r2SCAN run on orthorhombic CaNiIn2 (Cmcm), r²SCAN meta-GGA geometry, axes labelled b, c, a from longest to shortest finished: ρ₀λ product along a (constant mean free path approximation) = 14.4 ×10⁻¹⁶ Ω m², ρλ along the b axis at constant λ = 21.8 ×10⁻¹⁶ Ω m², product of bulk resistivity and electron mean free path for current along c, with constant mean free path = 11.2 ×10⁻¹⁶ Ω m², resistivity times electron mean free path (same λ for all states, from the directional mean of the conductivity) = 14.7 ×10⁻¹⁶ Ω m²
HSE06 (partly with r²SCAN force constants) + T-matrix and Boltzmann transport run on β-Si3N4, Au_Si defect, defect charge -3, Au in a relaxed off-site position, scattering by free carriers excluded, 1e20 defects per cm³ (remark: the same calculation in r2SCAN missed its lab check on dopants that give free carriers; this method makes the pure crystal's conductivity far too high) finished: ⟨τph-def⁻¹⟩ at 2 THz (mass difference only) = 8.0 ns⁻¹, ⟨τph-def⁻¹⟩ at 3 THz (mass difference only) = 120 ns⁻¹, ⟨τph-def⁻¹⟩ at 4 THz (mass difference only) = 450 ns⁻¹, ⟨τph-def⁻¹⟩ at 6 THz (mass difference only) = 140 ns⁻¹, ⟨τph-def⁻¹⟩ at 8 THz (mass difference only) = 82 ns⁻¹, ⟨τph-def⁻¹⟩ at 12 THz (mass difference only) = 72 ns⁻¹
HSE06+rVV10 on r²SCAN+rVV10 geometries run on one Nb atom on free-standing monolayer 1H-MoS2 with a vacancy of one Mo and three of its S neighbours (cut from the upper face) (remark: not checked against measurements; leaving the opening costs more) finished: trans-sheet penetration energy barrier measured from the deepest adsorption or binding site = 1.62 eV
PBEsol run on Ti_4/GaN(10-10) (clean surface), adsorbed without reacting with the surface (remark: the same calculation in r2SCAN+rVV10 missed its lab check; a much lower form may have been missed; rests on an intact structure that is metastable against reacting with the surface; the flat form isn't level) finished: energy of the heaped or upright form less the flat-lying form = 2.08 eV
detailed balance with unit sticking on r²SCAN+rVV10//rev-vdW-DF2 run on ZnCl2/Rh(111) (remark: the same calculation in rev-vdW-DF2 missed its lab check on binding energies; some starts fell apart, so it may be short-lived; the slab's lower magnetic state isn't used) finished: log10(kd/s⁻¹) for desorption at 200 °C = -8.1, log10(kd/s⁻¹) for desorption at 300 °C = -4.0, log10(kd/s⁻¹) for desorption at 400 °C = -1.2
RPBE on rescaled r²SCAN geometries run on CuAl2 (I4/mcm), H-N pair (interstitial H and interstitial N), θ phase structure, 96-site supercell (remark: not checked against measurements) finished: maximum binding energy among the configurations examined (attraction positive) = 0.061 eV
HSE06 run on sphalerite (ZnS), v_S-v_S pair, most stable configuration of each charge state (remark: it may have changed its form; not checked against measurements) finished: change in defect formation energy at -2% biaxial strain in the (001) plane, most favorable orientation, charge state 0 = -326 meV, ΔE_form (-1% strain, uniaxial stress ∥ [110], q = 0, most stable orientation) = -120 meV
RPBE run on Rh_2/TiN(100) (clean surface), most stable configuration found, no reaction with the surface (remark: the same calculation in r2SCAN+rVV10 missed its lab check) finished: per-atom dissociation energy of the supported cluster into isolated adatoms = 0.25 eV, binding energy of one atom to the rest of the adsorbed cluster, relative to an isolated adatom (positive if bound) = 0.51 eV, ΔE per atom relative to bulk metal = 1.51 eV, average energy per atom needed to remove all atoms of the cluster from the surface to vacuum as free atoms = 3.48 eV
r²SCAN + transition-state theory run on oxygen vacancy in 2:1:2 amorphous In-Ga-Zn oxide (In:Ga:Zn cation ratio), S4 (161-atom structural model) (remark: a learned potential made the glass; not checked against measurements; corrected for the glass's own relaxation) finished: Arrhenius activation energy of the defect diffusivity (q = +2, 100–400 °C) = 1.40 eV, log10 of the pre-exponential factor of the diffusion coefficient in cm²/s, q = +2, from 100 to 400 °C = -1.4
HSE06 at r²SCAN's lattice run on monoclinic HfO2, C_O-In_Hf pair, charge +3, at a 3-fold site of O, C1 symmetry, local vibrational mode: the highest of 3 (remark: its lab check passed, but had no case like this; the structure may be metastable in r2SCAN) finished: harmonic wavenumber ν̃ = 1091 cm-1
r²SCAN+rVV10 run on slab model of the orthorhombic Pca21 ZrO2 (001) surface (free-standing, 6 cation layers), polar axis along c, uptake of 2 HCl per face per 27 Å² cell, face polarity as cut (remark: not checked against measurements; the film left that phase as it relaxed, and what it became depends on the search) finished: mean bond length of Cl bound to 1 cation (at the polarization's positive face) = 2.41 Å, mean Bader charge of Cl bound to 1 cation (at the polarization's positive face) = -0.63 e, ⟨M–O⟩ bond length of 4-coordinated O at the positive polar (P⁺) termination = 2.18 Å, average Bader charge on O atoms bonded to 4 cations at the positively polarized surface = -1.34 e, average M–(μ_2-OH) bond length at the P+ surface = 2.19 Å, mean atoms-in-molecules (AIM) charge of OH shared by 2 cations on the positively poled face = -0.68 e
scalar-relativistic MP2 run on free pair of neutral carbon and nitrogen atoms, pair energy minus the sum of the isolated-atom energies, lowest state found (remark: not checked against measurements) finished: V(r = 0.25 Å) = 660.7 eV, V(r = 0.3 Å) = 444.3 eV, V(r = 0.35 Å) = 314.8 eV, V(r = 0.4 Å) = 232.7 eV, V(r = 0.45 Å) = 175.7 eV, V(r = 0.5 Å) = 130.4 eV
r²SCAN ΔSCF on r²SCAN+rVV10 geometries run on bare a-InGaZnO4 surface, Ta atom (bonded to 5 N, and to O of the surface) of intact adsorbed Ta(NMe2)5, areal coverage of 0.86 per square nanometer (remark: its lab check passed, but had no case like this; one small patch, and a learned potential made the glass; partly dissociated, with a bond stretched by over 18%; its calibration, in a metal, may not carry over; at best metastable, as a reacted form is lower; a bond of the surface opens; less sure for a transition metal in a compound) finished: Ta 4f7/2 binding energy (referenced to the vacuum level of the adsorbate-free surface, calibrated to one measured line) = 30.67 eV
r²SCAN+rVV10 run on hydrogenated amorphous silicon nitride (SiN:H) with 20% H (modelled as Si44N62H26), reaction Si-H + H2O → Si-OH + H2 of one molecule with one Si-H bond, at one 1.48 Å bond picked for a low transition state, with the attacked Si bonded to 1 H and 3 N, and the leaving H to 1 Si, in the product (remark: the glass is a bond-switching model) finished: Bader charge on Si at the site of attack = 3.14 e, q_Bader(O of the molecule) = -1.51 e
CCSD(T)//PBE0-D3(BJ) run on gas-phase reaction ZnI2 → Zn + I2 (remark: not checked against measurements) finished: ΔH_298K of reaction = 276.8 kJ mol⁻¹
CCSD(T)//ωB97X-D3(BJ) run on process e⁻ + SiF(NH2) → SiF⁻ + NH2 (DEA, gas phase) (remark: not checked against measurements) finished: thermochemical threshold at 0 K = 3.80 eV